DFT results

* adsorbate-free Rh (111) facet, C atom (bonded to H and 2 C, and to Rh of the surface; one of 2 alike) of intact adsorbed thiophene, adsorbate coverage of 1.01 per nm²: r2SCAN+rVV10 (remark: at best metastable, as a reacted form is lower) bond distance R(C–H) 1.08 angstrom, shortest C–C bond length 1.43 angstrom, longest C-C bond distance 1.46 angstrom, C–Rh bond length to the surface 2.19 angstrom, z − z(top heavy atom of the adsorbate-free surface) 2.2 angstrom
* bare, unpassivated NiSi(010) (space group No. 62, Pnma setting, b shortest), C atom (in CH3In; bonded to 3 H and In) of reacted InMe3 (split into CH3In (on Ni and Si) and 2 × CH3 (on Si)), adsorbate coverage of 0.89 per nm²: r2SCAN+rVV10 (remark: the thin slab distorts; the surface is metastable, as it has a lower form; other products may be lower) bond distance R(C–H) 1.09 angstrom, bond distance R(C–In) 2.16 angstrom, z − z(top heavy atom of the adsorbate-free surface) 3.9 angstrom